Simulation summary

1. Ti4N3O (Cmmm), on the lattice of Zr4N3O: HSE03+SOC near-Fermi-level density of states (DOS, window half-width ≈ 0.2 eV) 0.366 states/eV per atom
2. In₄BiSb₃ (No. 107): r2SCAN+D3(BJ) (remark: without LO-TO splitting) top zone-centre optical mode 157 cm^-1
3. α-bismuth(III) oxide, pressure: 10 GPa: DD-RSH-CAM calculated lowest direct bandgap 3.615 eV [observed: Bi2O3 (β, tetragonal, P-421c) at ambient pressure: band gap 2.58 eV]
4. TlGa₄AlSb₆ (No. 156): DFT-PBEsol formation enthalpy -0.05 eV atom⁻¹
5. TiNi₃In₂ (No. 123): DFT-PBEsol average volume per atom 14.3 A^3/atom
6. Cu₂IrHg (No. 123): AM05 near-Fermi-level density of states (DOS, window half-width ≈ 0.2 eV) 0.570 states/eV per atom, average electron speed at the Fermi level 4.388 10⁵ m/s
7. ScNiF₆ (No. 148): PET-OMat-S (machine-learned potential) (remark: doubtful: the cell is unstable against strain in DFT) bulk elastic modulus 25 GPa
8. TiNiCuAl (No. 216), pressure: 12 GPa: DFT-PBEsol (remark: without LO-TO splitting) top zone-centre optical mode 348 cm^-1
9. Cu₂SnS₂Te (No. 44), pressure: 12 GPa: r2SCANh calculated lowest direct bandgap 1.239 eV
10. Rb2MgH4 (I4/mmm), on the lattice of Cs2MgH4: DFT-HSE06 calculated bandgap energy 4.00 eV
11. Ba3Sc2ZrS5O4 (P1): DFT-r2SCAN conduction-band effective mass 2.53 m_0
12. MgRhPdZn (No. 216): rSCAN formation enthalpy -0.61 eV atom⁻¹
13. Ag₂HfWO₆ (No. 148): r2SCAN+D3(BJ) average volume per atom 12.1 A^3/atom
14. W2AlGaS8 (Cm), +4.5% shear strain between [010] and [100]: DFT-PBEsol lowest ω_opt(Γ) (< 0 if imaginary) 87.09 cm^-1
15. zinc orthovanadate (Zn₃V₂O₈) (No. 2): DFT-HSE06 average volume per atom 12.6 A^3/atom
16. V7W (I4/mmm): DFT-PBEsol (remark: without LO-TO splitting) top zone-centre optical mode 282 cm^-1
17. PTe (No. 139): DFT (LDA) average volume per atom 24.5 A^3/atom
18. SrCaMgAsSb (No. 36): DFT-PBEsol Voigt–Reuss–Hill shear modulus 24.67 GPa, polycrystalline Young's modulus (Hill) 61.40 GPa, isotropic Poisson ratio (VRH) 0.244, polycrystalline longitudinal elastic wave velocity vl 4.250 km/s, shear sound speed (polycrystalline) 2.472 km/s, Debye characteristic temperature from elastic data 266.7 K
19. CsH₂As (No. 38): DFT-PBEsol average volume per atom 22.1 A^3/atom
20. Mg₂Cd₂S₃Se (No. 156): PET-OMat-S (machine-learned potential) lowest ω_opt(Γ) (< 0 if imaginary) 33.62 cm^-1
21. La2Rh (R-3m): TM average volume per atom 30.2 A^3/atom
22. Mg2HgZn5Se8 (P3m1): evGW0@r2SCAN calculated lowest direct bandgap 1.675 eV
23. Ba₂SeS₅ (No. 5): r2SCAN+D3(BJ) (remark: doubtful) relative permittivity εr (electronic contribution, averaged over directions) 4.781, long-wavelength index of refraction (isotropic average) 2.187
24. MgCd₃HgSe₅ (No. 160): DFT-r2SCAN (remark: doubtful: two programs disagree under PBEsol) lattice thermal conductivity κL along c at 300 K 0.863 W/m·K